First-principles data

r2SCAN+rVV10 predicts that the reaction Si-O + H2O → Si-OH + H-O of one molecule with one Si-O bond in TiSi₂O₆ glass (one site chosen for a low-lying TS, bond length 1.61 Å, attacked Si neighbors: 4 O, leaving O neighbors: 1 Si + 2 Ti, angles to the bond: 111°, 138°) (remark: a learned potential made the glass; the attacked bond doesn't fully break) has a computed transition-state band gap at Γ of 3.67 eV and a computed zone-center band gap of the reacted supercell of 3.61 eV.
PBE0-D3(BJ) on r2SCAN+rVV10 geometries predicts that the reaction Hf-N + HCl → Hf-Cl + H-N of one molecule with one Hf-N bond in Hf₂Si₂O₅N₂ glass (at one Hf–N bond (2.12 Å) chosen for its low-lying transition state, where the attacked Hf has 3 O and 2 N neighbors and the leaving N has 1 Si and 2 Hf, at 99° and 135° to the bond) (remark: a learned potential made the glass; the attacked bond doesn't fully break) has a computed transition-state band gap at Γ of 4.95 eV and a computed zone-center band gap of the reacted supercell of 4.93 eV.
r2SCAN+rVV10 gives the reaction Si-N + HCl → Si-Cl + H-N of one molecule with one Si-N bond in amorphous Si2N2O (at one 1.72 Å bond picked as typical, with the attacked Si bonded to 4 N, and the leaving N to 3 Si at angles of 118° and 128° to the bond) (remark: a learned potential made the glass; the molecule splits at another bond first; the attacked bond doesn't fully break) a computed zone-center band gap of the reacted supercell of 3.33 eV.
PBE0-D3(BJ) on r2SCAN+rVV10 geometries gives the reaction Si-O + HBr → Si-Br + H-O of one molecule with one Si-O bond in H-free a-SiO_xC_y with 9 at.% C (cell composition Si₄₂C₁₀O₆₄) (attack at the Si of one SiO3C1 unit, 1.66 Å bond taken as typical, leaving O shared by 2 Si with a bridging angle of 129°) (remark: the glass is a bond-switching model) a computed HOMO–LUMO gap at Γ of the initial molecule-free cell of 7.16 eV and a computed Γ-point electronic gap of the cell in the initial state (molecule in place, not yet reacted) of 6.87 eV.
PBE0-D3(BJ) on r2SCAN+rVV10 geometries gives the reaction Nb-O + HF → Nb-F + H-O of one molecule with one Nb-O bond in Nb₂O₅ glass (at a typical Nb–O–Nb linkage of 136°, breaking bond 1.83 Å, target Nb bonded to 5 O, leaving O to 2 Nb) (remark: a learned potential made the glass; the attacked bond doesn't fully break) a computed zone-center band gap of the reacted supercell of 4.89 eV.
PBE0-D3(BJ) on r2SCAN+rVV10 geometries predicts that the reaction Zn-O + HCl → Zn-Cl + H-O of one molecule with one Zn-O bond in Zn₂SiO₄ glass (single Zn–O bond (1.92 Å) chosen for low TS and product energies, attacked Zn with 4 O neighbours, leaving O with 1 Si and 2 Zn neighbours at angles of 94° and 153° to the bond) (remark: a learned potential made the glass) has a computed HOMO–LUMO gap at Γ of the initial molecule-free cell of 4.79 eV.
PBE0-D3(BJ) on r2SCAN+rVV10 geometries gives the reaction Ge-Ge + HCl → Ge-Cl + H-Ge of one molecule with one Ge-Ge bond in GeSe glass (one 2.59 Å Ge–Ge bond chosen for a low-energy product, attacked Ge bonded to 2 Se and 1 Ge, leaving Ge bonded to 3 Se and 1 Ge at 107°, 116° and 122° to the bond) (remark: a learned potential made the glass; the molecule splits at another bond first) a computed zone-center band gap of the reacted supercell of 1.96 eV.
r2SCAN+rVV10 gives the reaction Si-C + H2 → Si-H + H-C of one molecule with one Si-C bond in hydrogenated amorphous silicon carbonitride (SiCN:H) with 21% H (modelled as Si46N32C26H28) (at one 2.09 Å bond picked for a low transition state, with the attacked Si bonded to 2 N and 2 C, and the leaving C to 1 H and 3 Si at angles of 101°, 111° and 129° to the bond) (remark: the glass is a bond-switching model; this glass's gap and easiest reactions may be those of defects) a computed HOMO–LUMO gap at Γ of the initial molecule-free cell of 1.75 eV, a computed Γ-point electronic gap of the cell in the initial state (molecule in place, not yet reacted) of 1.69 eV, a computed transition-state band gap at Γ of 1.69 eV and a computed zone-center band gap of the reacted supercell of 1.47 eV.
PBE0-D3(BJ) on r2SCAN+rVV10 geometries predicts that the reaction In-O + H2 → In-H + H-O of one molecule with one In-O bond in In₂O₃ glass (attack at the In of one InO5 unit, on a typical 2.11 Å bond whose leaving O is shared by 4 In at 99°, 117° and 126° to it) (remark: a learned potential made the glass; reducing the cations instead may be far more favourable) has a computed transition-state band gap at Γ of 2.64 eV and a computed zone-center band gap of the reacted supercell of 2.89 eV.
PBE0-D3(BJ) on r2SCAN+rVV10 geometries predicts that the reaction Al-O + CH3OH → Al-OCH3 + H-O of one molecule with one Al-O bond in LaAlO₃ glass (at a representative 1.75 Å Al–O bond, attacked Al coordinated by 4 O, leaving O by 2 Al and 2 La at 85°, 121° and 126° to the bond) (remark: a learned potential made the glass; the attacked bond doesn't fully break; a higher saddle may lie on the way) has a computed transition-state band gap at Γ of 5.90 eV.